| Crystal | Symmetry | Case | Theory | Calculated maximum gap around the Fermi energy [eV] | Calculated ε(lowest unoccupied) − ε(highest occupied) [eV] | measured |
|---|---|---|---|---|---|---|
| diamond cubic silicon | Fd3̄m, #227 | C_Si center, 1 of 32 replaced | HSE06@PBE | 1.093 | 1.093 | undoped Si (Fd-3m): band gap 1.1 eV (bulk) |